- hydrogen-occupied oxygen vacancy (one H) in a-In-Ga-Zn-O, metal atomic ratio In:Ga:Zn = 2:1:3, charge 0, with H bonded to Zn at 1.66 Å, In at 1.79 Å, and 2.62 Å from the nearest O: r²SCAN (remark: a learned potential made the glass) Bader atomic charge of H -0.42 e
- Al1 Ni1 (Pm-3m), free-standing 1.42 nm thick (110) film, 7 atomic layers: r²SCAN (remark: this method missed its lab check on elements' work functions) WF 4.84 eV
- Ga1 N1, Co at an interstitial site, charge +2, spin 3/2, about C3v symmetry, nucleus: Ga with 4 N at 1.93 to 2.00 Å, 4.04 Å from the atom with the most spin, mean of 3 alike: HSE ⁶⁹Ga nuclear quadrupole coupling eQV_zz/h 16.0 MHz, ηQ 0.12, spin density integrated over the atom's Voronoi cell 0.005 electrons, integrated s spin density inside the atomic PAW sphere 0.001 electrons, local p-channel spin population (PAW-sphere projection) 0.003 electrons, Nd↑ − Nd↓ in the atom's PAW sphere 0.001 electrons
- amorphous 1:4:1 indium-gallium-zinc oxide, O atom (neighbours Ga at 1.86 Å (which has 4 O), Ga at 1.87 Å (4 O), Zn at 2.32 Å (5 O), In at 2.42 Å (4 O); 3.23 Å from the defect) at an O vacancy (charge 0; the missing O was bonded to 1 In and 1 Ga; nearest metals Ga at 1.6 Å, In at 1.7 Å, Ga at 2.8 Å, Zn at 3.0 Å and Ga at 3.7 Å): r²SCAN ΔSCF (remark: not checked against measurements; a learned potential made the glass) O 1s BE shift vs. mean O BE of the defect-free film -0.23 eV
- amorphous 1:1:4 indium-gallium-zinc oxide, O atom (bonded to 1 Ga and 3 Zn; 3.59 Å from the defect) at interstitial H (charge -1; as H on metal; nearest metals Ga at 1.6 Å, In at 2.2 Å, Zn at 2.5 Å, In at 3.4 Å and Ga at 3.5 Å): HSE06 on r²SCAN geometries (remark: such values missed their lab check; a learned potential made the glass; usually not the lowest form at this charge; includes a lasting rearrangement of the glass; the sign means little, as η is near 1) C_Q (e²qQ/h) of ¹⁷O -1.48 MHz
- OH-terminated α-cristobalite SiO2(101) with 4.9 single Si-OH groups per nm², band of the torsion of OH bonded to Si (one mode per cell) at the reacting site after the step O-H* + SiMe2(NMe2)2 → O-SiMe2(NMe2)* + HNMe2, 1.6 nm² cell: r²SCAN+rVV10 (remark: such values missed their lab check in r2SCAN+rVV10; the product may have lower forms) vibrational frequency in the harmonic approximation 1060 cm^-1
- A-type La2O3, H–H defect pair (H_i–H_i), in its lowest form at each charge: HSE (remark: the pair may not be bound; not checked against measurements) ε(0/2-) − Ev 3.65 eV, pressure coefficient of ε(0/-2) − EV 17 meV/GPa, pressure coefficient of the (0/-2) transition level relative to the conduction band, as depth below the CBM -11 meV/GPa
- bare C54 TiSi2(001) surface, trichloro(cyclopentadienyl)hafnium adsorbed, 1.57 nm² cell: r²SCAN+rVV10 (remark: includes a rearrangement of the surface; the slab has a lower form) Δμ per cell on adsorption (positive for positive end outward) -0.02 e Å, adsorption-induced work function change -0.01 eV, zero-point correction to the adsorption energy, ΔE_ZPE 0.05 eV, harmonic entropy change of adsorption, ΔS_ads(250 °C, 1 bar) -220 J/(mol K)
- the reaction HCOOH* → CHOH* + O* on Mo(110) precovered with 8.9 Cl per nm², 1.12 nm² cell: harmonic transition-state theory on optB88-vdW//rev-vdW-DF2 (remark: the same calculation in rev-vdW-DF2 missed its lab check on clean surfaces' barriers; the layer rearranges into a higher form than its reference, and a lower one may exist; any barrier to entering the layer is left out) log10(reaction probability per collision from the gas) at 300 °C, site blocking by the layer ignored -7.8
- H3PO4-assisted hydrolysis of the Si–O bond in Si(OH)3-OSn(OH)3 (tin silicate cluster model) in aqueous solution, 3 further explicit waters, etchant at 1 mol/L, associative path: ωB97M-V/SMD//B3LYP-D4 (remark: this method missed its lab check; in ωB97M-V/SMD it lies below a neighboring minimum, so is no barrier from that side; includes the metal's uptake of water; the metal may hold too few waters; forms with a further bridge, which can be much lower, were left out) Gibbs free energy of TS3 (H transfer) relative to the separated reactants at 25 °C 12.0 kJ mol⁻¹
- a free-standing (101) film of 3 cation layers cut from non-polar orthorhombic (Pbcn) ZrO2, indexed on a 5.0 × 5.6 × 5.2 Å cell, bare: r²SCAN+rVV10 (remark: not checked against measurements; the Pbcn crystal isn't quite a minimum; the film left that phase as it relaxed, and what it became depends on the search) interlayer separation Δz between cation planes 1 and 2 (plane 1 on the higher-vacuum-level side) 2.238 Å, interlayer separation Δz between cation planes 2 and 3 (plane 1 on the higher-vacuum-level side) 1.188 Å
- hydrogen-occupied oxygen vacancy (one H) in a-In-Ga-Zn-O, metal atomic ratio In:Ga:Zn = 5:1:3: r²SCAN (remark: a learned potential made the glass; not checked against measurements; in r2SCAN it would probably ionise first at some sites) standard deviation over sites of the lowest single-hop migration barrier for H moving between metal atoms, charge state +1 0.77 eV, σ of the lowest single-hop energy barrier over sites, metal-bound H → hydroxyl, charge +1 0.24 eV
- Al1 As1, P at an interstitial site: r²SCAN (remark: the spin is unsure; a lower state may be missing) unpaired-spin count for q = 0 1, unpaired-spin count for q = -1 0.0
- bare TiN(100), pyridine adsorbed, 1.16 nm² cell: rev-vdW-DF2//r²SCAN+rVV10 (remark: not checked against measurements) ΔE_ads for the molecularly adsorbed state (negative = stable) -0.94 eV
- free-standing (001)-cut membrane of rutile-structured TiO2 (P42/mnm) comprising 7 cationic layers, bare: r²SCAN+rVV10 (remark: not checked against measurements) mid-film cation–anion polar displacement (in-plane magnitude) 0.113 Å, out-of-plane polar displacement of cations relative to anions at the film centre (magnitude) 0.000 Å
- clean TiN(100) versus NH2/NH-terminated amorphous Si3N4 (4.3 and 4.3 nm⁻², respectively), initial uptake of (2,4-dimethylpentadienyl)(ethylcyclopentadienyl)ruthenium after the inhibitor acetylacetone (enol) (100 Pa; a layer with a one-molecule gap in each cell wherever it stays), precursor at 10 Pa: transition-state theory on r²SCAN+rVV10 (no better than guessing on published processes) (remark: this method missed its lab check on sticking probabilities; first steps on ideal surfaces, not a film's selectivity; one patch of a glass that a learned potential made; the limits are for a further step that takes 1 s or no time; the slab has a lower form; this approach missed its lab check on selectivity; uptake on Si3N4 may be too low; uptake on TiN(100) may be too low) lower limit of the base-10 logarithm of the rate of uptake on TiN(100) relative to that on Si3N4 at 150 °C -48.9, log10 of the TiN(100)/Si3N4 uptake rate ratio, upper limit, at 150 °C -41.2